Calculated properties

Calculations on a (111)-oriented surface of AuCu3-type In$_3$Sc (Pm-3m, no. 221) (film 5.1 angstroms in thickness) with PW91 yield a work function of 3.5 eV.